DFT results

crystal; symmetry; functional; result
Sr2Ni3ZnGe4; P-4m2; r2SCAN; "plasma frequency 4.68 eV; rms Fermi velocity 5.64 ×10⁵ m/s; resistivity times mean free path 13.2 ×10⁻¹⁶ Ω m²; lowest plasma frequency 3.52 eV; highest plasma frequency 5.16 eV; resistivity times mean free path along best axis 10.9 ×10⁻¹⁶ Ω m²"
monoclinic Ba5IrAg2; C2/c; r2SCAN; "plasma frequency 1.38 eV; rms Fermi velocity 2.35 ×10⁵ m/s; resistivity times mean free path 66.1 ×10⁻¹⁶ Ω m²; lowest plasma frequency 1.20 eV; highest plasma frequency 1.50 eV; resistivity times mean free path along best axis 57.0 ×10⁻¹⁶ Ω m²"
orthorhombic FeRh6Pt5; Immm; r2SCAN; "plasma frequency 3.51 eV; rms Fermi velocity 2.32 ×10⁵ m/s; resistivity times mean free path 10.4 ×10⁻¹⁶ Ω m²; lowest plasma frequency 3.22 eV; highest plasma frequency 3.77 eV; resistivity times mean free path along best axis 9.06 ×10⁻¹⁶ Ω m²"
tetragonal La2Rh5Cu2In; P4/mbm; r2SCAN; "plasma frequency 2.73 eV; rms Fermi velocity 2.44 ×10⁵ m/s; resistivity times mean free path 19.4 ×10⁻¹⁶ Ω m²; lowest plasma frequency 2.34 eV; highest plasma frequency 3.39 eV; resistivity times mean free path along best axis 13.5 ×10⁻¹⁶ Ω m²"
cubic Mg2Pd21P6; Fm-3m; r2SCAN; "plasma frequency 2.58 eV; rms Fermi velocity 3.64 ×10⁵ m/s; resistivity times mean free path 31.1 ×10⁻¹⁶ Ω m²"
Ag4Zn3Al2; P-1; r2SCAN; "plasma frequency 6.86 eV; rms Fermi velocity 11.8 ×10⁵ m/s; resistivity times mean free path 12.9 ×10⁻¹⁶ Ω m²; lowest plasma frequency 6.34 eV; highest plasma frequency 7.36 eV; resistivity times mean free path along best axis 11.9 ×10⁻¹⁶ Ω m²"
tetragonal YIrGa4Al; P4/mmm; r2SCAN; "plasma frequency 5.05 eV; rms Fermi velocity 8.24 ×10⁵ m/s; resistivity times mean free path 16.7 ×10⁻¹⁶ Ω m²; lowest plasma frequency 4.28 eV; highest plasma frequency 5.40 eV; resistivity times mean free path along best axis 14.7 ×10⁻¹⁶ Ω m²"
tetragonal Hf2Pd; I4/mmm; r2SCAN; "plasma frequency 4.78 eV; rms Fermi velocity 5.44 ×10⁵ m/s; resistivity times mean free path 12.0 ×10⁻¹⁶ Ω m²; lowest plasma frequency 4.64 eV; highest plasma frequency 4.84 eV; resistivity times mean free path along best axis 11.9 ×10⁻¹⁶ Ω m²"
Ba6In2N; Fm-3m; r2SCAN; "plasma frequency 2.06 eV; rms Fermi velocity 3.29 ×10⁵ m/s; resistivity times mean free path 41.5 ×10⁻¹⁶ Ω m²; spin polarisation of current -54 %"
monoclinic PdPt5Cu6; P2/m; r2SCAN; "plasma frequency 6.03 eV; rms Fermi velocity 5.17 ×10⁵ m/s; resistivity times mean free path 8.43 ×10⁻¹⁶ Ω m²; lowest plasma frequency 5.57 eV; highest plasma frequency 6.38 eV; resistivity times mean free path along best axis 7.36 ×10⁻¹⁶ Ω m²"
orthorhombic LaIrSb2; Cmmm; r²SCAN+rVV10; "plasma frequency 2.44 eV; rms Fermi velocity 7.00 ×10⁵ m/s; resistivity times mean free path 62.8 ×10⁻¹⁶ Ω m²; lowest plasma frequency 1.82 eV; highest plasma frequency 3.25 eV; resistivity times mean free path along best axis 37.2 ×10⁻¹⁶ Ω m²"
orthorhombic BaIrAl; Pnma; r2SCAN; "plasma frequency 3.15 eV; rms Fermi velocity 4.62 ×10⁵ m/s; resistivity times mean free path 25.1 ×10⁻¹⁶ Ω m²; lowest plasma frequency 2.70 eV; highest plasma frequency 3.55 eV; resistivity times mean free path along best axis 20.3 ×10⁻¹⁶ Ω m²"
monoclinic CuAuTe4; P2/c; r²SCAN+rVV10; "plasma frequency 1.04 eV; rms Fermi velocity 4.05 ×10⁵ m/s; resistivity times mean free path 198 ×10⁻¹⁶ Ω m²; lowest plasma frequency 0.80 eV; highest plasma frequency 1.17 eV; resistivity times mean free path along best axis 165 ×10⁻¹⁶ Ω m²"
orthorhombic WIr2Al8; Immm; r2SCAN; "plasma frequency 2.83 eV; rms Fermi velocity 5.56 ×10⁵ m/s; resistivity times mean free path 37.1 ×10⁻¹⁶ Ω m²; lowest plasma frequency 1.29 eV; highest plasma frequency 4.38 eV; resistivity times mean free path along best axis 16.5 ×10⁻¹⁶ Ω m²"
η-Ti3NiAl2N; -; r2SCAN; "plasma frequency 1.62 eV; rms Fermi velocity 2.16 ×10⁵ m/s; resistivity times mean free path 41.5 ×10⁻¹⁶ Ω m²"
monoclinic ScHfAu; C2/m; r2SCAN; "plasma frequency 3.22 eV; rms Fermi velocity 3.31 ×10⁵ m/s; resistivity times mean free path 17.3 ×10⁻¹⁶ Ω m²; lowest plasma frequency 2.20 eV; highest plasma frequency 3.77 eV; resistivity times mean free path along best axis 13.2 ×10⁻¹⁶ Ω m²"